{"compound": "silicon (Si)", "system": "S_Si-Ni_i pair, charge +2, atom: Ni with 1 S at 2.16 Å and 5 Si at 2.26 to 2.57 Å, part of the defect", "method": "PBEsol ΔSCF on r2SCAN geometries", "remark": "such values missed their lab check, which had only other elements; one k-point can split like atoms by about 0.3 eV; less sure, as charge may have moved towards the hole", "Ni 2p core-level shift with respect to the nickel interstitial in the 0 charge state [eV]": 0.92}